Nb (space group Im-3m) | WC | density of states within about 0.2 eV of the Fermi level: 1.480 states/eV per atom | mean Fermi velocity: 5.737 10⁵ m/s
cubic Ag2CdPb (space group Fm-3m, no. 225), in the Li2CdPb lattice | GGA-PBEsol | density of states within about 0.2 eV of the Fermi level: 0.306 states/eV per atom | mean Fermi velocity: 11.45 10⁵ m/s | elastic constant C11: 108.1 GPa | elastic constant C12: 114.4 GPa | elastic constant C44: 20.81 GPa